Calculated properties

Task: estimate the DFT-PBEsol result for TaZrScO6 [No. 102] (+1.2% biaxial strain in the (001) plane).
Answer: atomic volume 12.3 Å³/atom